DFT results

- gaseous Co(NH2)(chd)⁻, quartet, anion of: amido(1,3-cyclohexadiene)cobalt: ωB97X-D3(BJ) (remark: a ground state's spin is unsure) distance between the cobalt and nitrogen atoms 1.928 Å, minimum center–ligand bond length r(Co–C) 2.110 Å, longest Co–C distance from the central atom to a ligand 2.200 Å, N-Co-chd angle 154 degrees
- gaseous Co(NO)⁺, doublet, cation of: nitrosylcobalt: ωB97X-D3(BJ) distance between the cobalt and nitrogen atoms 1.756 Å
- gaseous Co(tBu-dad)2, tBu-dad: 1,4-di-tert-butyl-1,4-diazabutadiene: PBE0-D3(BJ) r(Co-N) between the central atom and the ligand 1.970 Å, intrinsic atomic orbital charge on the central Co 1.18 e, Q_Bader of the central Co 1.19 e
- gaseous Co(nacnac)2, nacnac: N,N'-dimethyl-2,4-pentanediiminato: PBE0-D3(BJ) r(Co-N) between the central atom and the ligand 1.955 Å, intrinsic atomic orbital charge on the central Co 1.23 e, Q_Bader of the central Co 1.24 e